Calculated properties

Ba2MgH6 [P-3m1] by DFT (r2SCAN) -> lattice thermal conductivity κa at 300 K from r2SCAN BTE calculations 4.96 W/(m K), κph(300 K) parallel to b from the Peierls–Boltzmann equation at the r²SCAN level 4.96 W/(m K), lattice thermal conductivity along the c axis at 300 K (BTE, r2SCAN) 6.24 W/(m K), phonon mean free path at 50% cumulative lattice thermal conductivity at 300 K (BTE, r2SCAN) 49.0 nm, direction-averaged phonon thermal conductivity of the isotopically pure crystal at 300 K from the Boltzmann transport equation with r2SCAN 5.46 W/(m K), four-phonon scattering fraction for heat-carrying modes at 300 K from the Boltzmann transport equation with r2SCAN 4.8 %